Calculations on POCl3 (Pmn21, #31) with evGW@r2SCAN yield a calculated Eg of 9.63 eV.